Computed values

r²SCAN+rVV10 run on Hf2CSe MAX phase finished: unscreened plasma frequency along a = 3.48 eV, plasma frequency along the b axis = 3.48 eV, plasma frequency ω_p along c = 2.72 eV, free-carrier plasma frequency along the direction where it is highest = 3.48 eV
r²SCAN+rVV10 run on Zr3Te2 (space group #139) finished: unscreened plasma frequency along a = 3.55 eV, plasma frequency along the b axis = 3.55 eV, plasma frequency ω_p along c = 1.17 eV, free-carrier plasma frequency along the direction where it is highest = 3.55 eV
r²SCAN+rVV10 run on Bi4SeS2 (space group #166) finished: unscreened plasma frequency along a = 1.52 eV, plasma frequency along the b axis = 1.52 eV, plasma frequency ω_p along c = 0.84 eV, free-carrier plasma frequency along the direction where it is highest = 1.52 eV
r²SCAN+rVV10 run on Sb3Te2 (space group #166) finished: unscreened plasma frequency along a = 6.50 eV, plasma frequency along the b axis = 6.50 eV, plasma frequency ω_p along c = 6.54 eV, free-carrier plasma frequency along the direction where it is highest = 6.54 eV
r²SCAN+rVV10 run on Li5Ti8O16 (space group P1) finished: unscreened plasma frequency along a = 1.23 eV, plasma frequency along the b axis = 1.87 eV, plasma frequency ω_p along c = 1.78 eV, free-carrier plasma frequency along the direction where it is highest = 2.31 eV
r²SCAN+rVV10 run on Laves phase Bi2Rb finished: unscreened plasma frequency along a = 6.54 eV, plasma frequency along the b axis = 6.54 eV, plasma frequency ω_p along c = 6.54 eV, free-carrier plasma frequency along the direction where it is highest = 6.54 eV
r2SCAN run on Sr2NbO4 (space group I4/mmm) finished: unscreened plasma frequency along a = 3.60 eV, plasma frequency along the b axis = 3.60 eV, plasma frequency ω_p along c = 0.30 eV
r²SCAN+rVV10 run on ScBiSe2 (space group #166) finished: unscreened plasma frequency along a = 4.98 eV, plasma frequency along the b axis = 4.98 eV, plasma frequency ω_p along c = 0.72 eV, free-carrier plasma frequency along the direction where it is highest = 4.98 eV
r²SCAN+rVV10 run on ZrBi2 (space group Pnnm) finished: unscreened plasma frequency along a = 1.22 eV, plasma frequency along the b axis = 1.81 eV, plasma frequency ω_p along c = 1.50 eV, free-carrier plasma frequency along the direction where it is highest = 1.81 eV
r²SCAN+rVV10 run on Sb4AsTe7 (space group #164) finished: unscreened plasma frequency along a = 2.39 eV, plasma frequency along the b axis = 2.39 eV, plasma frequency ω_p along c = 1.45 eV, free-carrier plasma frequency along the direction where it is highest = 2.39 eV
r²SCAN+rVV10 run on Bi2Au2Ca3 (space group #65) finished: unscreened plasma frequency along a = 3.53 eV, plasma frequency along the b axis = 3.33 eV, plasma frequency ω_p along c = 6.79 eV, free-carrier plasma frequency along the direction where it is highest = 6.79 eV
r²SCAN+rVV10 run on Sn4As3 (space group #220) finished: unscreened plasma frequency along a = 3.85 eV, plasma frequency along the b axis = 3.85 eV, plasma frequency ω_p along c = 3.85 eV, free-carrier plasma frequency along the direction where it is highest = 3.85 eV
r²SCAN+rVV10 run on In3Sr4Li (space group #166) finished: unscreened plasma frequency along a = 3.23 eV, plasma frequency along the b axis = 3.23 eV, plasma frequency ω_p along c = 3.39 eV, free-carrier plasma frequency along the direction where it is highest = 3.39 eV
r²SCAN+rVV10 run on Zr4GaSe8 (space group #166) finished: unscreened plasma frequency along a = 2.51 eV, plasma frequency along the b axis = 2.51 eV, plasma frequency ω_p along c = 0.84 eV, free-carrier plasma frequency along the direction where it is highest = 2.51 eV
r²SCAN+rVV10 run on GaNa6Ge2 (space group #12) finished: unscreened plasma frequency along a = 1.68 eV, plasma frequency along the b axis = 5.26 eV, plasma frequency ω_p along c = 2.69 eV, free-carrier plasma frequency along the direction where it is highest = 5.26 eV
r²SCAN+rVV10 run on MnGdSi (space group #129) finished: unscreened plasma frequency along a = 1.54 eV, plasma frequency along the b axis = 1.54 eV, plasma frequency ω_p along c = 1.47 eV, free-carrier plasma frequency along the direction where it is highest = 1.54 eV, ω_p²(majority spin) − ω_p²(minority spin) = 0.4 eV²
r²SCAN+rVV10 run on Tl4CsSb2 (space group #166) finished: unscreened plasma frequency along a = 4.09 eV, plasma frequency along the b axis = 4.09 eV, plasma frequency ω_p along c = 1.20 eV, free-carrier plasma frequency along the direction where it is highest = 4.09 eV
r²SCAN+rVV10 run on PdTe2 (space group #164) finished: unscreened plasma frequency along a = 5.71 eV, plasma frequency along the b axis = 5.71 eV, plasma frequency ω_p along c = 5.17 eV, free-carrier plasma frequency along the direction where it is highest = 5.71 eV
r²SCAN+rVV10 run on Sb3Te2S2 (space group C2/m) finished: unscreened plasma frequency along a = 3.39 eV, plasma frequency along the b axis = 5.36 eV, plasma frequency ω_p along c = 1.98 eV, free-carrier plasma frequency along the direction where it is highest = 5.36 eV
r²SCAN+rVV10 run on In3Te2S2 (space group #12) finished: unscreened plasma frequency along a = 2.62 eV, plasma frequency along the b axis = 3.53 eV, plasma frequency ω_p along c = 3.89 eV, free-carrier plasma frequency along the direction where it is highest = 3.89 eV
r²SCAN+rVV10 run on Cu3GeH (space group #221) finished: unscreened plasma frequency along a = 7.70 eV, plasma frequency along the b axis = 7.70 eV, plasma frequency ω_p along c = 7.70 eV, free-carrier plasma frequency along the direction where it is highest = 7.70 eV
r²SCAN+rVV10 run on Pd2AsSe (space group #14) finished: unscreened plasma frequency along a = 3.11 eV, plasma frequency along the b axis = 2.63 eV, plasma frequency ω_p along c = 2.89 eV, free-carrier plasma frequency along the direction where it is highest = 3.69 eV
r²SCAN+rVV10 run on LuMnSi (space group Pnma) finished: unscreened plasma frequency along a = 1.97 eV, plasma frequency along the b axis = 2.40 eV, plasma frequency ω_p along c = 1.90 eV, free-carrier plasma frequency along the direction where it is highest = 2.40 eV, ω_p²(majority spin) − ω_p²(minority spin) = 0 eV²
r²SCAN+rVV10 run on HfSiTe (space group P4/nmm) finished: unscreened plasma frequency along a = 4.42 eV, plasma frequency along the b axis = 4.42 eV, plasma frequency ω_p along c = 1.25 eV, free-carrier plasma frequency along the direction where it is highest = 4.42 eV
r²SCAN+rVV10 run on ordered Mg0.5Cd0.5 (space group #221) finished: unscreened plasma frequency along a = 8.50 eV, plasma frequency along the b axis = 8.50 eV, plasma frequency ω_p along c = 8.50 eV, free-carrier plasma frequency along the direction where it is highest = 8.50 eV
r²SCAN+rVV10 run on CoNaAs (space group #129) finished: unscreened plasma frequency along a = 3.23 eV, plasma frequency along the b axis = 3.23 eV, plasma frequency ω_p along c = 1.64 eV, free-carrier plasma frequency along the direction where it is highest = 3.23 eV
r²SCAN+rVV10 run on Pt4PdSb2 (space group #140) finished: unscreened plasma frequency along a = 2.90 eV, plasma frequency along the b axis = 2.90 eV, plasma frequency ω_p along c = 4.22 eV, free-carrier plasma frequency along the direction where it is highest = 4.22 eV
r²SCAN+rVV10 run on BiPb2Te2Se2 (space group #12) finished: unscreened plasma frequency along a = 2.18 eV, plasma frequency along the b axis = 2.68 eV, plasma frequency ω_p along c = 1.72 eV, free-carrier plasma frequency along the direction where it is highest = 2.68 eV
r²SCAN+rVV10 run on orthorhombic LaTiO3 (space group Pnma) finished: unscreened plasma frequency along a = 0.59 eV, plasma frequency along the b axis = 0.49 eV, plasma frequency ω_p along c = 0.57 eV, free-carrier plasma frequency along the direction where it is highest = 0.59 eV
r2SCAN run on Nb2LaLi2O7 (space group #139) finished: unscreened plasma frequency along a = 3.25 eV, plasma frequency along the b axis = 3.25 eV, plasma frequency ω_p along c = 0.10 eV
r²SCAN+rVV10 run on Sc5Tl2Bi2 (space group Cmce) finished: unscreened plasma frequency along a = 0.76 eV, plasma frequency along the b axis = 1.10 eV, plasma frequency ω_p along c = 1.19 eV, free-carrier plasma frequency along the direction where it is highest = 1.19 eV
r²SCAN+rVV10 run on CoTaTi2 (space group #123) finished: unscreened plasma frequency along a = 4.71 eV, plasma frequency along the b axis = 4.71 eV, plasma frequency ω_p along c = 3.00 eV, free-carrier plasma frequency along the direction where it is highest = 4.71 eV